Simulation summary

Q: What does r2SCAN give for ScFe6Zn6 (space group Immm)?
A: The volume is 13.8 Å³ per atom.

Q: What does r²SCAN+rVV10 give for Cs2EuAt4 (space group I4/mmm)?
A: The electron mass (in the ab plane) is 0.29 m_e and the electron mass (along c) is 0.30 m_e.

Q: What does r2SCAN give for Ca2Au5Ge2 (space group P4/mmm)?
A: The absorption of a small sphere in water (400 to 700 nm) is 18 μm²/μm³ and the absorption of a small sphere in water (700 to 1350 nm) is 5.0 μm²/μm³.

Q: What does r2SCAN give for MnGa3 (space group P42/mnm)?
A: The energy of formation is -0.09 eV per atom.

Task: estimate the r²SCAN+rVV10 result for BiNa2AsSe4 (space group P2/m, No. 10).
Answer: electron mass (along b) 0.12 m_e, electron mass (along a) 0.15 m_e and electron mass (normal to the ab plane) 0.80 m_e

Q: What does r2SCAN give for europium(III) fluoride (space group P-3m1, No. 164)?
A: The distance to the next valence band of its spin is 0.03 eV and the distance to the valence top of the other spin is 1.68 eV.

Q: What does r2SCAN give for intermetallic MgZr3 (space group I4/mmm, No. 139)?
A: The interband ε2 (3 eV) is 16 and the interband ε2 (5 eV) is 6.0.

Q: What does r2SCAN give for intermetallic Y2CoIn (space group P4/mmm, No. 123) (remark: metallic, and in good metals electrons carry most of the heat)?
A: The bulk over shear modulus is 1.61, the longitudinal sound speed is 4.45 km/s, the transverse sound speed is 2.59 km/s, the mean sound speed is 2.88 km/s, the Debye temperature is 300 K and the minimum lattice thermal conductivity is 0.66 W/(m K).

Q: What does r2SCAN give for intermetallic ScNiZn3 (space group Pm-3m, No. 221)?
A: The absorption of a small sphere in water (400 to 700 nm) is 22 μm²/μm³ and the absorption of a small sphere in water (700 to 1350 nm) is 4.4 μm²/μm³.

Q: What does r2SCAN give for La8CuAl2 (space group C2/m)?
A: The resistivity times mean free path along worst axis is 34.1 ×10⁻¹⁶ Ω m².

Q: What does r2SCAN give for ReSi2O15P3 (space group P-1, No. 2)?
A: The mean electron mass is 28.00 electron masses.

Q: What does HSE06 give for the silver zinc aluminum telluride AgZn2AlTe4 (space group I-42m, No. 121)?
A: The calculated band gap is 2.08 eV.